Computed values

PBE0-D3(BJ) predicts that gaseous Mg(SMe)2 has an interatomic distance between the central magnesium atom and the sulfur atom of the ligand of 2.284 angstrom, an intrinsic atomic orbital charge on the central Mg of 1.45 e and a Bader charge of the central Mg atom of 1.59 e.